Computed values

HfZrO4 in Pc, Mg on Hf's site next to a vacancy of O, on the O site with 2 Hf + 1 Zr neighbours at a mean 2.11 Å, net spin 0 μB at charge 0 and 1 μB at charge -1 by hybrid DFT (HSE06) (remark: from an extrapolated curve; such barriers missed their lab check, and real ones can be far lower) -> height of the crossing point above the initial-state minimum in the configuration coordinate diagram, electron capture at q = 0 0.00 eV
hexagonal germanium oxide, S_O, total spin moment of 0 μB in the +2 charge state and 1 μB in the +1 charge state, with a metastable structure in the +2 charge state by DFT (r2SCAN) (remark: the same atoms are lower as another defect; the carrier changes its orbital on the way; one vibration describes it poorly; such barriers missed their lab check, and real ones can be far lower) -> classical h⁺ capture barrier (CCD curve crossing, q_initial = +1) 0.78 eV
4H-silicon carbide, Si_C–O_i center, C(h) site, total magnetization 1 μ_B (q = -1) and 0 μ_B (q = -2) by DFT (r2SCAN) (remark: one charge is never the lowest (negative U); such barriers missed their lab check, and real ones can be far lower) -> height of the crossing point above the initial-state minimum in the configuration coordinate diagram, electron capture at q = -1 0.00 eV, Marcus-theory energy barrier to electron capture, initial charge -1 0.00 eV, classical h⁺ capture barrier (CCD curve crossing, q_initial = -2) 1.95 eV, Marcus activation energy for hole capture by the defect in charge state -2 0.66 eV
IGZO (InGaZnO4) in P2/m, N_O–Sn_In center, ordered-cation model, In site coordinated by 6 O at 2.19 Å on average and O site by 3 In and 1 Zn at 2.12 Å on average, total magnetization 2 μB (q = +2) and 1 μB (q = +1), q = +1 in a metastable geometry by HISS (remark: one charge is never the lowest (negative U); the pair isn't bound at some charges; from an extrapolated curve; such barriers missed their lab check, and real ones can be far lower) -> height of the crossing point above the initial-state minimum in the configuration coordinate diagram, electron capture at q = +2 0.55 eV